First-principles data

the reaction H2* → 2 H* on Ru(0001) precovered with 1.3 PhEt per nm² (1.59 nm² cell, PhEt: ethylbenzene) was studied in RPBE//rev-vdW-DF2, where its ETS − EIS, with the adsorbed reactant as initial state equals 0.20 eV, its Ea,rev (from separately adsorbed products) equals 0.84 eV and its apparent activation energy relative to the gas-phase reactant equals -0.04 eV.

Within optB88-vdW//rev-vdW-DF2, the dissociation of adsorbed TiCl₄ into adsorbed TiCl₃ and Cl on the N/Ti-terminated TiN(100) surface (remark: the same calculation in rev-vdW-DF2 missed its lab check) is found to have an ETS − EIS, with the adsorbed reactant as initial state of 1.20 eV and an apparent activation energy relative to the gas-phase reactant of -2.80 eV.

Within rev-vdW-DF2, the ligand dissociation step Al(CH₃CH(CH₂)CH₃)I2_ads → AlI₂_ads + CH₃CH(CH₂)CH₃_ads on the Al-terminated Al₃Ti(110) slab (remark: this method missed its lab check; an adsorbate has partly split) is found to have an ETS − EIS, with the adsorbed reactant as initial state of 0.41 eV.

Within RPBE//rev-vdW-DF2, the reaction Al(C2H5)3* → Al(C2H5)2* + C2H5* on Al/Ni-terminated NiAl(110) precovered with 2.1 CH2CHCH2 per nm² (0.94 nm² cell) (remark: only an estimate, as no saddle converged; the reactant is unbound in this method, so this means little) is found to have an ETS − EIS, with the adsorbed reactant as initial state of 0.37 eV.

Within rev-vdW-DF2, the reaction MoCp(CO)2(NO)* → MoCp(CO)(NO)* + CO* on Mo(110) (remark: this method missed its lab check; it probably has a faster way to split) is found to have an ETS − EIS, with the adsorbed reactant as initial state of 0.55 eV and an apparent activation energy relative to the gas-phase reactant of -5.59 eV.

Within rev-vdW-DF2, the formation of surface-bound Al(Me-amd) and CH₃ species from adsorbed Al(Me-amd)(CH₃) on the Al/Rh-terminated (110) facet of RhAl (Me-amd: N,N'-dimethylacetamidinate) (remark: this method missed its lab check) is found to have an ETS − EIS, with the adsorbed reactant as initial state of 0.73 eV.

the reaction H2O* → OH* + H* on Ir(211) was studied in r2SCAN+rVV10//rev-vdW-DF2 (remark: the same calculation in rev-vdW-DF2 missed its lab check), where its ETS − EIS, with the adsorbed reactant as initial state equals 0.68 eV and its apparent activation energy relative to the gas-phase reactant equals -0.21 eV.

Within optB88-vdW//rev-vdW-DF2, the reaction MoHCp2* → MoH(Cp)* + (Cp)* on Si-terminated tetragonal MoSi2(112) (remark: the same calculation in rev-vdW-DF2 missed its lab check) is found to have an ETS − EIS, with the adsorbed reactant as initial state of 1.03 eV.

Within rev-vdW-DF2, the reaction Mo((CH3)3CNH)((CH3)3CN)(NH2)* → Mo((CH3)3CNH)((CH3)3CN)(NH)* + H* on Mo/N-terminated β-Mo2N(001) (remark: this method missed its lab check; the program warned about an electronic state) is found to have an ETS − EIS, with the adsorbed reactant as initial state of 1.18 eV.

Within optB88-vdW//rev-vdW-DF2, the reaction Rh(hfac)(CO)2* → Rh(hfac)(CO)* + CO* on Rh(211) (hfac: hexafluoroacetylacetonate) (remark: the same calculation in rev-vdW-DF2 missed its lab check) is found to have an ETS − EIS, with the adsorbed reactant as initial state of 0.19 eV and an apparent activation energy relative to the gas-phase reactant of -3.74 eV.

Within rev-vdW-DF2, the reaction SiClN(C(CH3)(NCH3))(CH3)* → SiN(C(CH3)(NCH3))(CH3)* + Cl* on Co/Si-terminated CoSi(100) (remark: this method missed its lab check) is found to have an ETS − EIS, with the adsorbed reactant as initial state of 0.26 eV.

Within RPBE//rev-vdW-DF2, Al(CH₃CH(CH₂)CH₃)Cl* → Al(CH₃CH(CH₂)CH₃)* + Cl* on the Al/Ir-terminated IrAl(110) surface is found to have an ETS − EIS, with the adsorbed reactant as initial state of 0.25 eV.

CH₂N* → HCN* + H* on Si-terminated TiSi(210) (b < c < a) was studied in RPBE//rev-vdW-DF2, where its ETS − EIS, with the adsorbed reactant as initial state equals 1.41 eV.

Within RPBE//rev-vdW-DF2, the reaction NiCp(NO)* → Ni(cyclo[CCHCHCHCH])(NO)* + H* on Si-terminated NiSi2(111) (remark: the barrier may be too low, as DFT didn't follow the whole path) is found to have an ETS − EIS, with the adsorbed reactant as initial state of 1.41 eV and an apparent activation energy relative to the gas-phase reactant of 1.22 eV.

the reaction Ti(CH3NCH2)(N(CH3)2)3* → Ti(N(CH3)2)3* + CH3NCH2* on Al-terminated γ-TiAl(110) was studied in optB88-vdW//rev-vdW-DF2 (remark: the same calculation in rev-vdW-DF2 missed its lab check; a lower path, on which other bonds change too, may exist), where its ETS − EIS, with the adsorbed reactant as initial state equals 0.61 eV.

Within optB88-vdW//rev-vdW-DF2, the reaction Co(Cp)* → Co(cyclo[CCHCHCHCH])* + H* on Co(0001) (remark: the same calculation in rev-vdW-DF2 missed its lab check) is found to have an ETS − EIS, with the adsorbed reactant as initial state of 1.20 eV.

Within r2SCAN+rVV10//rev-vdW-DF2, the reaction SiH2I2* → SiH2I* + I* on Si/Ti-terminated C54-TiSi2(131) (axes a < b < c) (remark: the same calculation in rev-vdW-DF2 missed its lab check; an adsorbate has partly split; it probably has a faster way to split) is found to have an ETS − EIS, with the adsorbed reactant as initial state of 0.04 eV.

the reaction Al(N(CH3)2)2* → Al(N(CH3)2)* + N(CH3)2* on Al-terminated Al3Ta(110) was studied in r2SCAN+rVV10//rev-vdW-DF2 (remark: the same calculation in rev-vdW-DF2 missed its lab check), where its ETS − EIS, with the adsorbed reactant as initial state equals 1.17 eV.

Within RPBE//rev-vdW-DF2, the reaction cyclo[C(C)CHCHCHCH]* → CHCHCHC(C)CH* on Ni-terminated δ-Ni2Si(100) (axes b < a < c) is found to have an ETS − EIS, with the adsorbed reactant as initial state of 1.80 eV.

the surface reaction W(CH₃)₂(CH)_ads → W(CH₃)₂_ads + CH_ads over W(110) was studied in optB88-vdW//rev-vdW-DF2 (remark: the same calculation in rev-vdW-DF2 missed its lab check; the saddle has no imaginary mode on a rigid slab; the barrier may be too low, as DFT didn't follow the whole path), where its ETS − EIS, with the adsorbed reactant as initial state equals 0.41 eV.

Within rev-vdW-DF2, the formation of surface-bound CHCCHCHCC from adsorbed cyclo[C(CH)CCCHCH] on the Si termination of PtSi(011) (lattice constants b < a < c) (remark: this method missed its lab check) is found to have an ETS − EIS, with the adsorbed reactant as initial state of 2.67 eV.